Computed values

r2SCAN on HSE06 geometries gives the C_Al-V_Al complex in α-aluminum oxide (space group R3̄c) (charge +2, spin 2, about C1 symmetry, nucleus: O with 4 Al at 1.87 to 2.00 Å, 4.9 Å from the atom with the most spin) (remark: the ground state is unsure; in a test radical the isotropic part was over 25% off the all-electron value) an a_iso(¹⁷O) of -8.38 MHz and a ¹⁷O anisotropic HFCC A_aniso (A∥ = A_iso + 2A_aniso) of -6.47 MHz.
PBEsol on HSE06 geometries gives the F_O-V_Si complex in alpha-quartz silicon dioxide (charge -2, spin 1/2, about C1 symmetry, nucleus: O with 1 Si at 1.58 Å, 2.29 Å from the atom with the most spin) (remark: HSE06, which gave the structure, may spread the hole too far) an a_iso(¹⁷O) of -104 MHz, a ¹⁷O anisotropic HFCC A_aniso (A∥ = A_iso + 2A_aniso) of -53.5 MHz, an electric quadrupole interaction constant eQV_zz/h of O-17 of -6.20 MHz and a ∫(ρ↑ − ρ↓) dV over the atom's Voronoi cell of 0.363 electrons.